First-principles data

Formula & Space group & System & Theory & Remark & Result \\
\hline
SrSnAs$_{2}$ & P2$_{1}$/c & - & r²SCAN & - & ρ 4.78 g cm⁻³; cohesive energy 3.35 eV/atom \\
Cs$_{4}$Rb$_{2}$C$_{32}$Te$_{9}$ & Pmm2 & - & r2SCAN+rVV10 & - & volume per atom 20.8 Å³/atom \\
BaIr4Al4 & P4/nmm & - & r2SCAN+rVV10 & - & volume per atom 17.1 Å³/atom \\
Cs$_{3}$Rb$_{3}$In$_{6}$Sb$_{4}$Te$_{8}$ & P$\bar{1}$ & - & r2SCAN+rVV10 & - & ρ 4.94 g cm⁻³; E$_{hull}$ (compound itself excluded from the hull) 54 meV per atom; cohesive energy 2.88 eV/atom \\
Al$_{3}$VO$_{6}$ & Pna2$_{1}$ & - & r²SCAN & - & G-modulus 85 GPa; Young's modulus 222 GPa \\
Sc2TeSe2 & Immm & - & r2SCAN+rVV10 & - & ΔH$_{f}$ -1.76 eV/atom \\
Hf$_{2}$MoAl$_{3}$ & P6$_{3}$/mmc & - & r²SCAN & - & spin polarization of the current (negative for minority spin) 0.00 %; lowest Drude plasma frequency in any crystal direction 2.24 eV; maximum directional plasma frequency ω$_{p}$,max 3.12 eV; resistivity–mean free path product 20.7 10⁻¹⁶ Ω m²; resistivity–mean free path product along the most favorable axis 16.1 10⁻¹⁶ Ω m²; resistivity × electron MFP, worst axis 24.1 10⁻¹⁶ Ω m² \\
Zn$_{9}$B$_{2}$N$_{8}$ & P2$_{1}$3 & - & HSE & - & computed band gap 1.74 eV \\
Y$_{2}$OsRh(311) slab & Fm$\bar{3}$m & - & r²SCAN & - & workfunction 3.16 eV \\
La$_{7}$IrO$_{12}$ & R$\bar{3}$ & - & HSE & - & ΔH$_{f}$ -3.21 eV/atom \\
Hf$_{5}$TiO$_{12}$ & P1 & interstitial helium atom & r²SCAN & in a cell of 18 atoms & binding energy (BE) of one additional He atom -0.29 eV; effective volume of one added helium atom 3.3 Å3 \\
Y$_{2}$TeSe & R$\bar{3}$m & - & r2SCAN+rVV10 & - & surface energy for the energetically favored orientation and termination 0.65 J m⁻² \\
Li$_{4}$CaAl$_{2}$ & I4/mmm & - & r²SCAN & - & magnetic moment per atom 0.00 μB per atom \\
Nd$_{3}$Y$_{2}$Ge$_{3}$ & P6$_{3}$/mcm & - & r²SCAN & - & ρ 6.36 g cm⁻³; E$_{hull}$ (compound itself excluded from the hull) 13 meV per atom; DOS at E$_{F}$ 0.65 per eV per atom \\
Sr$_{9}$Lu$_{2}$Bi$_{2}$Se$_{9}$ & C2/m & - & r²SCAN & - & G-modulus 31 GPa; Young's modulus 76 GPa \\
Ca3AuI5 & P-3m1 & (0001) surface & r2SCAN+rVV10 & - & ionization potential 5.63 eV \\
Co$_{5}$Pt$_{2}$ & C2/m & - & r²SCAN & - & ρ 13.23 g cm⁻³; E$_{hull}$ (compound itself excluded from the hull) 56 meV per atom; cohesive energy 5.06 eV/atom; DOS at E$_{F}$ 0.79 per eV per atom \\
Sr4Ga2HfWO12 & P4/m & - & r2SCAN, harmonic & - & lowest optical phonon frequency ω$_{opt}$(Γ) in r2SCAN (< 0 if imaginary) -30 1/cm; r2SCAN maximum zone-center phonon frequency without the nonanalytic correction 851 1/cm; lowest cell-doubling phonon frequency (r2SCAN, negative if imaginary) 19 1/cm; r2SCAN most negative phonon frequency (0 if no imaginary modes) -30 1/cm; highest phonon frequency calculated with r2SCAN 851 1/cm \\
LiSn$_{2}$O$_{3}$(OH)$_{3}$ & Cm & - & HSE & - & computed band gap 4.88 eV \\
Sc$_{10}$V$_{4}$O$_{25}$ & I$\bar{4}$ & - & r2SCAN+U & - & magnetic moment per atom 0.00 μB per atom \\
Co$_{3}$Ge & P$\bar{6}$m2 & - & GGA-PBEsol & - & largest local moment 1.89 μB; magnetisation μ$_{0M}$ 0.00 T; absolute spin polarisation at the Fermi level 0.00 %; energy change from FM to the most stable non-FM ordering -11 meV per magnetic atom \\
Hf26Ta4Mo2C19N13 & P4/mmm & - & r²SCAN & - & ρ 13.07 g cm⁻³; cohesive energy 7.84 eV/atom; DOS at E$_{F}$ 0.30 per eV per atom \\
Ba$_{2}$CaCu$_{2}$Si$_{2}$(0001) slab & R$\bar{3}$m & - & r2SCAN+rVV10 & - & workfunction 2.87 eV \\
UVO$_{5}$ & Pbcm & - & r2SCAN+U & - & largest local moment 0.88 μB; magnetisation μ$_{0M}$ 0.00 T; energy change from FM to the most stable non-FM ordering -11 meV per magnetic atom \\